Simulation summary

Q: What does r²SCAN give for stannite silver zinc tin sulfide?
A: The r2SCAN-calculated ε<sub>inf</sub> is 6.90.

Task: estimate the r²SCAN result for Mg8CdZn3Te12 [P1].
Answer: r2SCAN-calculated ε<sub>inf</sub> 5.74

Task: estimate the r²SCAN result for the gallium titanium tantalum oxide GaTiTaO<sub>6</sub> [P4<sub>2</sub>nm, no. 102].
Answer: r2SCAN-calculated ε<sub>inf</sub> 5.48

Task: estimate the r²SCAN result for Cu<sub>2</sub>MgSiSe<sub>2</sub>S<sub>2</sub> [C2, no. 5].
Answer: r2SCAN-calculated ε<sub>inf</sub> 6.59

Q: What does r²SCAN give for Ra<sub>3</sub>Sb<sub>2</sub>O<sub>8</sub> [R-3m, no. 166]?
A: The r2SCAN-calculated ε<sub>inf</sub> is 3.49.

Q: What does r²SCAN give for schafarzikite-type MgSb<sub>2</sub>O<sub>4</sub>?
A: The r2SCAN-calculated ε<sub>inf</sub> is 4.20.

Task: estimate the r²SCAN result for ZrSi<sub>2</sub>O<sub>6</sub> [C2/c, no. 15].
Answer: r2SCAN-calculated ε<sub>inf</sub> 2.99

Q: What does r²SCAN give for Ag2InGaO4 [C2/m]?
A: The r2SCAN-calculated ε<sub>inf</sub> is 5.36.

Q: What does r²SCAN give for the magnesium cadmium oxide Mg<sub>2</sub>CdO<sub>3</sub> [P-3m1, no. 164]?
A: The r2SCAN-calculated ε<sub>inf</sub> is 3.78.

Q: What does r²SCAN give for the barium hafnium titanium oxide Ba<sub>2</sub>HfTiO<sub>6</sub> [Fm-3m, no. 225]?
A: The r2SCAN-calculated ε<sub>inf</sub> is 5.04.

Task: estimate the r²SCAN result for ordered PbTe<sub>0.5</sub>Se<sub>0.5</sub> [R-3m, no. 166].
Answer: r2SCAN-calculated ε<sub>inf</sub> 19.71

Task: estimate the r²SCAN result for LaCuTeS [P21/c].
Answer: r2SCAN-calculated ε<sub>inf</sub> 10.82